{"compound": "AgInTe2", "space_group": "Pna21", "system": "(010) surface, 13.6 Å film", "method": "hybrid DFT (HSE06)", "ionization potential [eV]": 5.61}
{"compound": "Bi3Ga3Y10", "space_group": "P-62m, hexagonal", "system": "Ar_i^0 defect, 32-atom cell, from the pure elements", "method": "MACE-MPA-0 (machine-learned potential)", "defect formation energy [eV]": -0.41}
{"compound": "Cu2BeBr4", "space_group": "I-42m, tetragonal", "system": "(100) slab, 5.6 Å film", "method": "r²SCAN+SOC", "electron affinity [eV]": 2.92}
{"compound": "AlCu2Ca", "space_group": "P63/mmc, hexagonal", "system": "(10-10) slab, 10.9 Å film", "method": "DFT (PBEsol)", "calculated band gap [eV]": 0.00}
{"compound": "Sn3TiS8", "space_group": "C2/m, monoclinic", "system": "In_Sn defect (site 1 of 2), 1 in 6", "method": "r²SCAN+rVV10", "lattice constant a [Å]": 23.79, "lattice constant b [Å]": 3.613, "lattice constant c [Å]": 6.342, "mean distance from the doped site to its 6 nearest neighbours [Å]": 2.602, "change in volume per atom [%]": -1.557}
{"compound": "Cu2PuSi2", "space_group": "I4/mmm, tetragonal", "system": "(100) slab, 7.9 Å film", "method": "DFT (PBEsol)", "remark": "not the ground state", "work function [eV]": 4.03}
{"compound": "SnAg6Sr2", "space_group": "P-3m1, trigonal", "method": "PET-MAD-S 1.6 (machine-learned potential)", "lowest optical phonon at the zone centre (negative if imaginary) [cm⁻¹]": 58.80}
{"compound": "Al4TaSc", "space_group": "F-43m, cubic", "system": "V_Ta^0 defect, 24-atom cell, from the pure elements", "method": "DFT (LDA)", "remark": "doubtful: it includes the strain energy of another functional's geometry", "defect formation energy [eV]": 1.55}
{"compound": "MgPtPd2", "space_group": "P4/mmm", "system": "Zn substituting for Pd, 1 in 16", "method": "PET-OMAD-S (machine-learned potential)", "substitution energy [eV]": -0.72}
{"compound": "Bi12SnO20", "space_group": "I23", "system": "Se substituting for O (3-fold site), 1 in 20", "method": "DFT (r2SCAN)", "lattice constant a [Å]": 10.41, "mean distance from the doped site to its 3 nearest neighbours [Å]": 2.840, "change in volume per atom [%]": 4.202}
{"compound": "ZnCaBa", "space_group": "I4mm, tetragonal", "system": "(110) slab, 13.6 Å film", "method": "optB86b-vdW", "density of states within about 0.2 eV of the Fermi level [states/eV per atom]": 1.027}
{"compound": "Zr2Hf3SSe9", "space_group": "P3m1, trigonal", "system": "V_Zr^0 defect (site 2 of 2), 45-atom cell", "method": "MS-B86bl", "remark": "doubtful: the moment doesn't fit the electron count, so bands are partly filled on this k-mesh", "net spin moment of the cell [μB]": 2.9, "largest spin moment on one atom [μB]": 0.312}
{"compound": "La3YAu4Ge4", "space_group": "C2/m", "method": "DFT (r2SCAN)", "mean distance from La to its 12 nearest neighbours [Å]": 3.298, "mean distance from Y to its 12 nearest neighbours [Å]": 3.235}
{"compound": "PtNi4Rh3Ag", "space_group": "Cm, monoclinic", "method": "DFT (r2SCAN)", "density [g/cm³]": 11.88, "mean distance to the nearest neighbour [Å]": 2.558, "lattice constant a [Å]": 11.29, "lattice constant b [Å]": 3.691, "lattice constant c [Å]": 7.993, "β of the conventional cell [°]": 134.7}
{"compound": "BiInAu3", "space_group": "P3m1, trigonal", "method": "DFT (r2SCAN)", "volume [Å³ per atom]": 23.2}
{"compound": "PdBaTe", "space_group": "P63/mmc, hexagonal", "system": "V_Pd^0 defect, 24-atom cell, from the pure elements", "method": "SOGGA", "defect formation energy [eV]": 0.26}
{"compound": "AgCuCa2Te2F2", "space_group": "P-4m2, tetragonal", "method": "DFT (PBEsol)", "remark": "doubtful", "hole mass (harmonic mean over directions) [m_e]": 0.435}
{"compound": "Ba2Ca3Ag2", "space_group": "C2/m", "method": "PET-MAD-S 1.6 (machine-learned potential)", "remark": "doubtful: it relaxed to a cell whose proportions differ from the given one's by over 8%", "volume [Å³ per atom]": 37.8}
{"compound": "V4SiSb2", "space_group": "I4/mcm", "system": "(101) surface, 4.2 Å film", "method": "hybrid DFT (HSE06)", "remark": "doubtful: it includes the strain energy of another functional's geometry", "surface energy [J/m²]": 1.42}
{"compound": "ZnCuPtY3Mg3", "space_group": "P3, trigonal", "system": "V_Mg^0 defect, 27-atom cell", "method": "DFT (r2SCAN)", "mean outward shift of the defect site's first shell of neighbours [Å]": -0.007, "largest shift of a host atom [Å]": 0.151}
{"compound": "IrRu3", "space_group": "Imm2, orthorhombic", "system": "(100) slab, 5.4 Å film", "method": "PET-OMAD-S (machine-learned potential)", "surface energy [J/m²]": 3.67}
{"compound": "Pt5S5Se3Te2", "space_group": "P3m1", "system": "I substituting for Se (site 1 of 3), 1 in 9", "method": "rVV10", "density of states within about 0.4 eV of the Fermi level [states/eV per atom]": 0.336}
{"compound": "GaPt3Ba2", "space_group": "Pmm2, orthorhombic", "system": "Ba_i^0 defect, 24-atom cell, from the pure elements", "method": "DFT (r2SCAN)", "defect formation energy [eV]": 1.76}
{"compound": "Zr4AuGa", "space_group": "P4/mcc", "method": "r²SCAN+SOC", "density of states within about 0.4 eV of the Fermi level [states/eV per atom]": 1.069}
{"compound": "alumina", "space_group": "C2/c, monoclinic", "system": "(001) slab, 11.6 Å film", "method": "sX-LDA", "remark": "doubtful: it includes the strain energy of another functional's geometry", "surface energy [J/m²]": 1.70, "expt.": "Al2O3 (phase not stated): mean surface energy 0.905 J/m² (face)"}
{"compound": "Zr5Hf3N8", "space_group": "R-3m, rhombohedral", "method": "DFT (r2SCAN)", "density of states within about 0.4 eV of the Fermi level [states/eV per atom]": 0.313}
{"compound": "Al6Rh6SiGe2", "space_group": "R-3, rhombohedral", "method": "hybrid DFT (HSE06)", "density of states within about 0.4 eV of the Fermi level [states/eV per atom]": 0.320, "energy of mixing from Rh2Al2Si and Rh2Al2Ge in the P-3m1 structure [meV/atom]": 0.771}
{"compound": "TaTi3C", "space_group": "C2/m, monoclinic", "system": "V_C^0 defect, 30-atom cell", "method": "DFT (r2SCAN)", "density of states within about 0.4 eV of the Fermi level [states/eV per atom]": 0.955}
{"compound": "Pb4GeTe5", "space_group": "I4, tetragonal", "system": "(100) slab, 15.0 Å film", "method": "hybrid DFT (HSE06)", "electron affinity [eV]": 3.57}
{"compound": "CuNi3Ca2Si2", "space_group": "P3m1, trigonal", "system": "(11-20) slab, 9.9 Å film", "method": "HSE12s", "density of states within about 0.2 eV of the Fermi level [states/eV per atom]": 0.452}
{"compound": "TiSnPtS6", "space_group": "Cm", "system": "sheet, 2 layers", "method": "rVV10", "remark": "doubtful", "electron affinity [eV]": 5.43}
{"compound": "Al3Ga5P5As3", "space_group": "P1, triclinic", "system": "Si_Al defect (next to 1 As, 1 Ga and 2 P), 1 in 6", "method": "PBEsol+D3(BJ)", "remark": "doubtful: it includes the strain energy of another functional's geometry", "substitution energy [eV]": 0.82}